First-principles data

1. zinc manganese telluride Zn2MnTe3 [Cc, #9]: r²SCAN+rVV10 mean Bader charge on zinc atoms 0.60 e, mean Bader charge on manganese atoms 0.96 e, mean Bader charge on tellurium atoms -0.72 e
2. calcium palladium zinc silicide Ca2Pd3ZnSi4 [P-4m2, #115]: r²SCAN mean Bader charge on calcium atoms 1.41 e, mean Bader charge on palladium atoms -1.15 e, mean Bader charge on zinc atoms 0.08 e, mean Bader charge on silicon atoms 0.14 e
3. strontium gallium oxide SrGa2O4 [P21, #4]: r²SCAN mean Bader charge on strontium atoms 1.66 e, mean Bader charge on gallium atoms 1.91 e, mean Bader charge on oxygen atoms -1.37 e
4. Sc2Fe3Co [P63/mmc]: r²SCAN mean Bader charge on scandium atoms 1.43 e, mean Bader charge on iron atoms -0.64 e, mean Bader charge on cobalt atoms -0.94 e
5. C17H13NO3 [P-1, #2]: r²SCAN+rVV10 mean Bader charge on carbon atoms 0.23 e, mean Bader charge on hydrogen atoms 0.08 e, mean Bader charge on oxygen atoms -1.20 e, mean Bader charge on nitrogen atoms -1.29 e
6. antiperovskite Ni3ZnC: r²SCAN mean Bader charge on nickel atoms 0.23 e, mean Bader charge on zinc atoms 0.35 e, mean Bader charge on carbon atoms -1.05 e
7. KBa4B3N6 [Im-3m, #229]: r²SCAN mean Bader charge on potassium atoms 0.78 e, mean Bader charge on barium atoms 1.51 e, mean Bader charge on boron atoms 2.08 e, mean Bader charge on nitrogen atoms -2.18 e
8. silver manganese fluoride AgMnF5 [P-1, #2]: r²SCAN+U mean Bader charge on silver atoms 1.15 e, mean Bader charge on manganese atoms 2.16 e, mean Bader charge on fluorine atoms -0.66 e
9. InTi4N3 [P63/mmc]: r²SCAN mean Bader charge on indium atoms -0.83 e, mean Bader charge on titanium atoms 1.61 e, mean Bader charge on nitrogen atoms -1.86 e
10. barium calcium iron fluoride BaCaFeF7 [P21/c, #14]: r²SCAN+U mean Bader charge on barium atoms 1.76 e, mean Bader charge on calcium atoms 1.69 e, mean Bader charge on iron atoms 2.13 e, mean Bader charge on fluorine atoms -0.80 e
11. Mn-Ru-Ga compound MnRu4Ga3 [I4/mmm, #139]: r²SCAN mean Bader charge on manganese atoms 0.77 e, mean Bader charge on ruthenium atoms -0.57 e, mean Bader charge on gallium atoms 0.50 e
12. palladium platinum telluride Pd2PtTe6 [C2/m, #12]: r²SCAN+rVV10 mean Bader charge on palladium atoms -0.15 e, mean Bader charge on platinum atoms -0.43 e, mean Bader charge on tellurium atoms 0.12 e
13. Mg3Si2As4 [C2/c, #15]: r²SCAN mean Bader charge on magnesium atoms 1.64 e, mean Bader charge on silicon atoms 1.03 e, mean Bader charge on arsenic atoms -1.75 e
14. La-Y-Mg compound La5YMg2 [I4/mmm, #139]: r²SCAN mean Bader charge on lanthanum atoms 0.22 e, mean Bader charge on yttrium atoms -0.06 e, mean Bader charge on magnesium atoms -0.53 e
15. sodium tin fluoride NaSn2F5 [P42/nbc, #133]: r²SCAN mean Bader charge on sodium atoms 0.91 e, mean Bader charge on tin atoms 1.57 e, mean Bader charge on fluorine atoms -0.81 e
16. EuSnSi3O9 [P-6c2]: r²SCAN mean Bader charge on europium atoms 1.71 e, mean Bader charge on tin atoms 2.69 e, mean Bader charge on silicon atoms 3.33 e, mean Bader charge on oxygen atoms -1.60 e